DFT results

| compound | space group | case | theory | calculated band gap E_g [eV] | lab value |
|---|---|---|---|---|---|
| ordered HfS₀.₂Se₁.₈ | #8 | - | HSE06+D3(BJ) | 1.18 | - |
| Heusler TiPd₂Al | #225 | - | SOGGA | 0.00 | - |
| hexagonal close-packed Sn | - | (0001) facet, t_film = 10.6 Å | DFT-HSE06 | 0.00 | bulk Sn (α): band gap 0.0 eV (300 K, direct) |
| CrNi₂Rh | #123 | - | WC | 0.00 | - |
| Sc₂TiRu₃Si₃ | #38 | (010) facet, t_film = 17.4 Å | HSE12 | 0.00 | - |
| Cu₅Al₂Si | #139 | (100) facet, t_film = 5.6 Å | DFT-HSE06 | 0.00 | - |
| HfPd₃ | #166 | (0001) facet, t_film = 18.3 Å | DFT-HSE06 | 0.00 | - |
| SrZnGa | #44 | - | DFT-HSE06 | 0.00 | - |
| B1 CdS | - | - | r²SCAN+rVV10 | 0.73 | CdS (hexagonal): band gap 2.5 eV (direct, bulk) |
| Nb₂WMo₈ | #12 | (110) facet, t_film = 9.3 Å | DFT-r2SCAN | 0.00 | - |
| Ba2Bi2O2Te3 | C2/m | (010) surface, 4.3 Å film | DFT-HSE06 | 2.49 | - |
| CdClI | P21/m | - | HSE06+D3 | 3.48 | - |
| Heusler ZrPd₂Sn | - | - | HISS | 0.00 | - |
| YGeBi | Cmcm | (001) surface, 12.4 Å film | DFT-HSE06 | 0.00 | - |
| full-Heusler MnCo₂Al | - | - | DFT-HSE06 | 0.00 | - |
| Nb4ZnSnC2 | P-6m2 | - | DFT-HSE06 | 0.00 | - |
| KAgSe | #129 | - | DFT-HSE06 | 1.44 | - |
| Sc₃CF₃ | #148 | - | HSE06+D3(BJ) | 0.00 | - |
| CaYCu2Ge2 | P-3m1 | - | HISS | 0.00 | - |
| In₃Te | #166 | (112̄0) facet, t_film = 8.2 Å | DFT-r2SCAN | 0.00 | - |
| Pt₂NiCuAl₆ | #156 | - | HSE03 | 0.00 | - |
| Sc₃Ga | #221 | (311) facet, t_film = 7.8 Å | HSE12s | 0.00 | - |
| WRhNi6 | I4/mmm | (100) surface, 3.6 Å film | DFT (LDA) | 0.00 | - |
| ScHf₃Pt₂ | - | thin film exposing the (110) face, ca. 8 Å thick, in the ordered crystal's own setting, outermost Sc sites occupied by Y | rev-vdW-DF2 | 0.00 | - |